With r²SCAN+rVV10, we obtain for CoTiSe4 in #10 a 3d orbital population per Co atom (occupied states) of 7.7, a cobalt 3d band centre (filled states only, Fermi level at zero) of -1.80 eV, a 3d orbital population per Ti atom (occupied states) of 2.7, a titanium 3d band centre (filled states only, Fermi level at zero) of -2.73 eV, a 4p orbital population per Se atom (occupied states) of 4.4 and a selenium 4p band centre (filled states only, Fermi level at zero) of -3.02 eV. Calculations on Sc5In3 in #65 with DFT-r2SCAN yield a net magnetization of 0.00 μ_B/atom.